First-principles data

Ru5Ir (Amm2) was studied in PET-OMat-S (machine-learned potential), where its volume per atom equals 13.9 Å³ per atom.
Within optPBE-vdW, N₅SiZr₄ (R3̄m, no. 166) (at 4 GPa) is found to have a volume per atom of 11.3 Å³ per atom.
As₃B₂In₂N (Amm2, no. 38) (at 3 GPa) was studied in DFT (r2SCAN), where its unit cell dimension a equals 2.740 Å, its lattice parameter b equals 7.240 Å, its unit-cell edge length c equals 13.78 Å, its volumetric mass density equals 5.952 g/cm³, its mean NN distance equals 2.027 Å and its shortest bond length from N to its first coordination sphere equals 1.491 Å.
Within DFT (PBEsol), HfO₄Si (Cmmm, no. 65) is found to have a theoretical direct band gap of 1.850 eV.
GaPdZr₆ (Pm3̄, no. 200) was studied in DFT (r2SCAN), where its theoretical energy band gap equals 0.00 eV.
Within optPBE-vdW, C₂Fe₃ (Cmcm, no. 63) is found to have a magnetic moment of 0.75 μB per atom.
Cd₄S₄TeZn (Imm2, no. 44) was studied in TASK (remark: doubtful), where its orientationally averaged effective hole mass (harmonic average) equals 0.557 mₑ.
Ca₃N₈NaTa₄ (R3̄m, no. 166) (uniaxial strain ∥ [112̄0]: +1.5%) was studied in DFT (r2SCAN), where its near-Fermi-level density of states (DOS, window half-width ≈ 0.4 eV) equals 0.301 states/eV per atom, its E(ε) − E(0) equals 3.110 meV per atom and its tension-positive uniaxial stress equals 5.651 GPa.
ordered Ba₀.₅Sr₀.₅Sn₂ (P2/m, no. 10) was studied in DFT (r2SCAN), where its volume per atom equals 34.5 Å³ per atom.
C₄H₃Cl₂NS (P2₁/c, no. 14) (at 3 GPa) was studied in r²SCAN+D3(BJ), where its theoretical energy band gap equals 3.03 eV.
Within PET-OMAD-S (machine-learned potential), PdLi4 (Immm) (remark: without LO-TO splitting) is found to have an ω_max(Γ) of 440 cm⁻¹.
Ni₄Rh (I4/mmm, no. 139) was studied in DFT (PBEsol), where its volume per atom equals 11.1 Å³ per atom.
Within DFT (PBEsol), Al₂Co₃Ti₃ (R32, no. 155) is found to have an E_f of -0.41 eV atom⁻¹.
Within rVV10, C3H6WN2O6 (P21/m) is found to have an E_f of -0.63 eV atom⁻¹.
Ag₂BiIn₅Ni₂ (P3m1, no. 156) ((0001) in-plane biaxial strain of -3%) was studied in hybrid DFT (HSE06), where its volume per atom equals 20.9 Å³ per atom.
Within LAK, Pb₂SSnSrTe₃ (Pm, no. 6) (uniaxial strain ∥ [100]: -1%) is found to have an orientationally averaged effective hole mass (harmonic average) of 0.145 mₑ.